Crystal	Symmetry	Method	Volume per atom [Å3/atom]
Al₃In₃NP₅	P3m1, no. 156	DFT-PBEsol	21.1
NbSrO₂	R3̄m, no. 166	vdW-DF-C09	12.9